Task: estimate the LDA result for V substituting for Ta (site 5 of 7) in Ta7WC4 (Pm) (1 in 14) (remark: doubtful: it includes the strain energy of another functional's geometry).
Answer: substitution energy 0.39 eV

Q: What does r2SCAN+SOC give for palladium substituting for platinum (Pd_{Pt}) in Ti2Pt3Cu3 (R32, #155) (substitution level 1/12) (remark: doubtful: it includes the strain energy of another functional's geometry)?
A: The substitution energy is 0.51 eV.

Task: estimate the r2SCAN+D3(BJ)-ATM result for hydrogen substituting for oxygen (H_{O}) in Sc3SnO (Pm-3m, #221) (substitution level 1/8).
Answer: substitution energy 4.89 eV

Q: What does r²SCAN give for Ag substituting for Zn (site 5 of 5) in CdZn5S2Se4 (P1) (1 in 10)?
A: The substitution energy is 2.16 eV.